DFT results

r2SCAN-D4/SMD//B3LYP-D4 with no outer waters predicts that Cu(C6H4N3)(H2O)(aq) + C6H4N3⁻ = Cu(C6H4N3)2⁻ + H2O (ligand, in any protonation state: benzotriazole) (remark: the same calculation in ωB97M-V/SMD missed its lab check; the method's mean absolute error on like measurements is 10.1 log units) has a lg K for complex formation at 25 °C of 10.9.
DD-PBE0 on HSE06 geometries predicts that La on Hf's site next to Si on Hf's site in HfSiO4 [I41/amd] (charge -2, spin 1/2, about C1 symmetry, nucleus: Hf with 8 O at 2.00 to 2.36 Å, 3.94 Å from the atom with the most spin) has a ∫(ρ↑ − ρ↓) dV over the atom's Voronoi cell of 0.002 electrons.
HSE06-D3(BJ)//r2SCAN+rVV10 predicts that the etch step (*Ge)2GeBr2 + HCl(g) → (*Ge)GeBr2Cl + *GeH (HCl breaking the Ge-Ge back bond; once the site has reacted with 1 Br2) on Ge(100)-(2×1), with one Br on each dimer atom (1.28 nm² cell) (remark: not checked against measurements; includes the strain of a crowded layer; one ligand starts as a bridge to another atom; other bonds change too) has an energy of reaction (infinitely separated reactants to product) of -0.26 eV.
optB88-vdW on rev-vdW-DF2 geometries gives an ordered monolayer of the carboxylic acid C7H5F9O2 (R-COOH → RCOO* + ½ H2, R = 1H,1H,2H,2H-perfluorohexyl) on unmodified silver (111) (1-molecule cell, 2.78 molecules/nm²) (remark: not checked against measurements) a per-molecule reaction energy ΔEr (from the uncoated surface and gaseous reactant, ΔEr < 0 favorable) of -0.97 eV.
rev-vdW-DF2 predicts that the reaction HCOOH* → COOH* + H* on Ir(111) precovered with 1.9 (MeCp) per nm² (1.61 nm² cell) has a TS C···H distance (bond cleavage) of 1.18 Å, a transition-state imaginary-mode wavenumber with immobile slab atoms, sign dropped of 62 cm-1, a transition-state net Bader charge of the adsorbate of -0.47 e and a zero-point vibrational energy correction to the forward reaction barrier of -0.04 eV.
RPBE//rev-vdW-DF2 gives the reaction AlCpCl2* → AlCpCl* + Cl* on Al-terminated D023-ZrAl3(110) an activation barrier relative to the adsorbed reactant of 0.04 eV and an apparent activation barrier, referenced to the gas-phase reactant of -1.03 eV.
optB88-vdW//rev-vdW-DF2 gives Al(N(CH3)2)2(Me-amd) adsorbed on Al-terminated Ni2Al3(10-11) (Me-amd: N,N'-dimethylacetamidinate) (remark: the same calculation in rev-vdW-DF2 missed its lab check on binding energies) a harmonic ΔG_ads at 200 °C, 10 Pa of -1.47 eV, a harmonic ΔG_ads at 300 °C, 10 Pa of -1.08 eV and a harmonic ΔG_ads at 400 °C, 10 Pa of -0.69 eV.
r2SCAN+rVV10 gives m-Hf0.5Zr0.5O2 (P21/c) with 1.56% Se on the anion sublattice (σ = 0, single SQS configuration, Hf16Zr16O63Se) an average Bader charge of Hf of 2.71 e, an average Bader charge of Zr of 2.68 e, an average Bader charge of O of -1.35 e and an average Bader charge of Se of -1.04 e.